crystal, case, theory, remark, share of the assigned vibration in the band [%]
α-cristobalite SiO2(101) with 4.9 single silanols per nm², "band of the rock of CH3 bonded to N (mixed with the bend of OH bonded to Si; the higher in wavenumber of 2 such; one mode per cell) at the reacting site after the step O-HfCl3* + MeNH2 → O-HfCl2(NHMe)* + HCl (earlier: HfCl4 binds at O-H and loses Cl as HCl), 1.6 nm² cell", r2SCAN+rVV10, the product may have lower forms, 57